First-principles data

Li on Si's site in TiSi2 (Cmcm) (the lowest of the inequivalent sites) was studied in r2SCAN (remark: not checked against measurements), where its solution energy (against bulk Li and bulk Si) equals 0.03 eV.
Si-site Hf (HfSi) in hexagonal Ti3SiC2 (titanium silicon carbide) (P6_3/mmc) was studied in optB86b-vdW on r2SCAN geometries (remark: not checked against measurements), where its solution energy (against bulk Hf and bulk Si) equals 1.63 eV.
W interstitial in a-Ni50Zr50 (relaxed from the largest voids, mean over sites) was studied in RPBE on r2SCAN geometries (remark: not checked against measurements; a learned potential made the glass), where its solution energy (against bulk W) equals 1.16 eV and its solution energy at the easiest hop's saddle (against bulk W) equals 2.29 eV.
Within HSE06 on r2SCAN geometries, an extra Ni atom in amorphous SiOₓ with x = 1.75 (charge +1, Fermi level at mid-gap, mean over cells' lowest sites) (remark: not checked against measurements; the glass is a bond-switching model) is found to have a solution energy (against a free Ni atom) of -1.30 eV.
Si-site Sc (ScSi) in orthorhombic TiSi (titanium monosilicide) (Pnma) was studied in r2SCAN (remark: not checked against measurements), where its solution energy (against bulk Sc and bulk Si) equals 3.55 eV.
Within RPBE on r2SCAN geometries, the Zn interstitial (Zn_i) in hexagonal Al1 N1 Ti2 (P6_3/mmc) (remark: not checked against measurements) is found to have a solution energy (against bulk Zn) of 1.69 eV.
Within RPBE on rescaled r2SCAN geometries, B trapped at a vacancy of Si in Ni2Si (Pnma) (B next to 9 Ni, including the vacancy's formation, B taken from α-rhombohedral B, removed Si referred to the pure element) (remark: not checked against measurements) is found to have a solution energy (without zero-point energy) of 1.24 eV.
Within r2SCAN, atomic Rh incorporated interstitially in silicon-rich a-SiN:H ([H] = 13 at.%) (charge +1, Fermi level at mid-gap, mean over cells' lowest sites) (remark: not checked against measurements; the glass is a bond-switching model; the glass settled further in some cells) is found to have a solution energy (against bulk Rh) of 1.03 eV and a solution energy (against a free Rh atom) of -4.38 eV.
Within RPBE on r2SCAN geometries, Zr on Sc's site in ScAl (Pm-3m) (remark: not checked against measurements) is found to have a solution energy (against bulk Zr and bulk Sc) of 0.22 eV.
Within RPBE on r2SCAN geometries, Hf-site W (WHf) in cubic HfC (hafnium carbide) (Fm-3m) (rich limits set by the pure elements or spontaneous vacancies, ignoring other compounds) (remark: not checked against measurements) is found to have a solution energy (Hf-rich, W from bulk W) of 0.99 eV and a solution energy (C-rich, W from bulk W) of -0.13 eV.
Within RPBE on r2SCAN geometries, Si-site Sc (ScSi) in cubic RuSi (ruthenium monosilicide) (Pm-3m) (remark: not checked against measurements) is found to have a solution energy (against bulk Sc and bulk Si) of -0.74 eV.
The Re interstitial (Re_i) in orthorhombic IrSi (iridium monosilicide) (Pnma) was studied in PBEsol on r2SCAN geometries (remark: not checked against measurements), where its solution energy (against bulk Re) equals 3.24 eV.